{"formula": "V_O filled by one H in amorphous InGaZnO₄ (cooling rate = 270 K/ps)", "case": "q = +1, H–Ga = 1.79 Å, H–In = 1.94 Å, nearest O at 2.53 Å from H", "xc": "r2SCAN", "remark": "a learned potential made the glass; this method's wavenumbers just missed their lab check", "highest harmonic wavenumber of H [cm-1]": 1319, "Bader charge of H [e]": -0.46}